DFT results

SnPbMg2Se2Te2 (space group P3m1)
functional: r²SCAN
photon energy at which the absorption coefficient reaches 10 μm⁻¹: 2.311 eV
reflectance (589 nm): 31.89 %
refractive index at 589 nm: 3.590
imaginary refractive index (589 nm): 0.127
refractive index at 193 nm: 1.622
imaginary refractive index (193 nm): 1.598

GaB3N4 (space group Imm2)
functional: GFN1-xTB (tight binding)
remark: doubtful: it relaxed to a cell whose proportions differ from the given one's by over 8%
calculated lowest direct band-gap energy E_dir: 1.670 eV

RbCdCl2Br (space group P4/mmm), +1% uniaxial strain along [001]
functional: r2SCAN+D3(BJ)
m_e*: 0.25 mₑ

AgCo₄Ni₃ (space group P3m1, trigonal)
functional: BEEF-vdW
DOS near E_F (about ±0.2 eV): 1.130 states/eV per atom
electron spin polarization in an energy window around E_F: -71.86 %
highest spin moment of any atom: 1.741 Bohr magnetons